First-principles data

Task: estimate the DFT-LDA result for a free-standing 2D crystal of chromium silicon tritelluride (R$\bar{3}$) (2 layers).
Answer: electron band mass 0.61 m₀

Task: estimate the MACE-MPA-0+D3(BJ) (machine-learned potential) result for Cd$_{2}$AsCl (P3m1) (remark: doubtful: it relaxed to a cell whose proportions differ from the given one's by over 8%).
Answer: elastic modulus C$_{44}$ 6.30 GPa, isotropic Poisson ratio (VRH) 0.442, aggregate compressional wave velocity V$_{P}$ 2.721 km s⁻¹, polycrystalline transverse sound velocity 0.880 km s⁻¹ and θ$_{D}$ from elastic constants 98.36 K

Task: estimate the DFT (PBE) result for the (11$\bar{2}$0) face of CuPt-type In$_{0.5}$Ga$_{0.5}$As (4.2 Å film).
Answer: theoretical E$_{g}$ 1.53 eV
In experiments on In0.5Ga0.5As (alloy, F-43m), the band gap is 0.72 eV (polycrystal, 300 K, direct, n = 5e16 to 2.5e18 cm-3, photoconductivity).

Q: What does PBEsol+D3(BJ) give for a free-standing 2D crystal of tetradymite-type Sb$_{2}$SeTe$_{2}$ (1 layer)?
A: The ionization potential (IP) is 4.96 eV.